Computed values

## ReIrAl₄ [#22]
r2SCAN results
calculated band-gap energy: 0.82 eV

## zavaritskite (BiOF)
r2SCAN results
bulk elastic modulus: 124 GPa